First-principles data

Calculations on the molecular H2 interstitial defect in a-InGaZnO4 cooled at a rate of 270 K ps⁻¹ (averaged over sites bordering voids) with DD-PBE0 + transition-state theory with r²SCAN prefactors (remark: a learned potential made the glass; not checked against measurements) yield a log10 of the lowest-barrier hop rate per second, H2 → H on metal + hydroxyl, charge 0, 100 °C of 6.1, a log10 of the lowest-barrier hop rate per second, H2 → H on metal + hydroxyl, charge 0, 250 °C of 7.7 and a log10 of the lowest-barrier hop rate per second, H2 → H on metal + hydroxyl, charge 0, 400 °C of 8.6.